First-principles data

| Compound | System | Functional | Remark | Result |
|---|---|---|---|---|
| a free-standing (-111) film of 2 cation layers cut from monoclinic (P21/c) ZrO2 | with 4 × (O replaced by 2 F) on each face per 44 Å² cell | r2SCAN+rVV10 | the same calculation in HSE06 missed its lab check; it may have no barrier to the lower form; only metastable; the k-mesh can miss a band edge | ionisation potential from the bulk valence band maximum at the higher-vacuum-level face 9.78 eV; ionization energy (IE) from the bulk VBM to the lower of the two faces' vacuum levels 9.71 eV |
| t-Hf0.5Zr0.5O2 (001) slab in vacuum (P42/nmc, 4 cation layers) | indexed on a 3.6 × 3.6 × 5.2 Å cell, Hf and Zr in alternate planes, with 2 H2O taken up on each face per 26 Å² cell | one-shot HSE06 on r2SCAN+rVV10 orbitals and geometries | this method missed its lab check; it may have no barrier to the lower form; sensitive to the arrangement of H; only metastable; the k-mesh can miss a band edge | ionisation potential from the bulk valence band maximum at the higher-vacuum-level face 6.74 eV; ionization energy (IE) from the bulk VBM to the lower of the two faces' vacuum levels 6.17 eV |
| free-standing (100) slab of monoclinic (P21/c) HfO2 with 6 cation layers | at +3% biaxial strain, bare | r2SCAN+rVV10 | not checked against measurements; the k-mesh can miss a band edge | average ionization potential of the two surfaces 7.59 eV; electron affinity E_vac − EC (avg. of both sides) 3.50 eV; theoretical band gap (counting any surface states) 4.10 eV |